Simulation summary

* trigonal Ba1 Br6 Ca2 in P-31m, temperature: 300: Boltzmann equation in PET-MAD, on a structure that the potential relaxed and DFT didn't direction-averaged lattice thermal conductivity at 300 K from the phonon BTE with a machine-learning interatomic potential 0.50 W m⁻¹ K⁻¹, largest principal value of the lattice thermal conductivity tensor at 300 K (machine learning interatomic potential, phonon BTE) 0.54 W m⁻¹ K⁻¹, MLIP-BTE phonon thermal conductivity at 300 K, minimised over all directions 0.42 W m⁻¹ K⁻¹, κL,max/κL,min at 300 K (MLIP, BTE) 1.29, average lattice thermal conductivity without isotope scattering at 300 K from the Boltzmann transport equation with a machine-learned interatomic potential 0.50 W m⁻¹ K⁻¹, mean relative phonon linewidth at 300 K (BTE, machine-learning potential) 7.44 %
* cubic Ga1 Ni1 Ta1 in F-43m, temperature: 300: Boltzmann equation in PET-MAD, on a structure that the potential relaxed and DFT didn't direction-averaged lattice thermal conductivity at 300 K from the phonon BTE with a machine-learning interatomic potential 20.43 W m⁻¹ K⁻¹, largest principal value of the lattice thermal conductivity tensor at 300 K (machine learning interatomic potential, phonon BTE) 20.43 W m⁻¹ K⁻¹, MLIP-BTE phonon thermal conductivity at 300 K, minimised over all directions 20.43 W m⁻¹ K⁻¹, κL,max/κL,min at 300 K (MLIP, BTE) 1.00, average lattice thermal conductivity without isotope scattering at 300 K from the Boltzmann transport equation with a machine-learned interatomic potential 20.64 W m⁻¹ K⁻¹, mean relative phonon linewidth at 300 K (BTE, machine-learning potential) 0.58 %
* monoclinic Cd1 Cu12 Ge5 Po1 Se24 Zn5 in C2, temperature: 300: Boltzmann equation in PET-MAD, on a structure that the potential relaxed and DFT didn't direction-averaged lattice thermal conductivity at 300 K from the phonon BTE with a machine-learning interatomic potential 1.74 W m⁻¹ K⁻¹, largest principal value of the lattice thermal conductivity tensor at 300 K (machine learning interatomic potential, phonon BTE) 1.87 W m⁻¹ K⁻¹, MLIP-BTE phonon thermal conductivity at 300 K, minimised over all directions 1.59 W m⁻¹ K⁻¹, κL,max/κL,min at 300 K (MLIP, BTE) 1.18, average lattice thermal conductivity without isotope scattering at 300 K from the Boltzmann transport equation with a machine-learned interatomic potential 1.75 W m⁻¹ K⁻¹, mean relative phonon linewidth at 300 K (BTE, machine-learning potential) 3.02 %
* Hf2N2Po in P42/nmc, temperature: 300: Boltzmann equation in PET-MAD, on a structure that the potential relaxed and DFT didn't direction-averaged lattice thermal conductivity at 300 K from the phonon BTE with a machine-learning interatomic potential 11.03 W m⁻¹ K⁻¹, largest principal value of the lattice thermal conductivity tensor at 300 K (machine learning interatomic potential, phonon BTE) 14.54 W m⁻¹ K⁻¹, MLIP-BTE phonon thermal conductivity at 300 K, minimised over all directions 4.01 W m⁻¹ K⁻¹, κL,max/κL,min at 300 K (MLIP, BTE) 3.63, average lattice thermal conductivity without isotope scattering at 300 K from the Boltzmann transport equation with a machine-learned interatomic potential 11.06 W m⁻¹ K⁻¹, mean relative phonon linewidth at 300 K (BTE, machine-learning potential) 1.26 %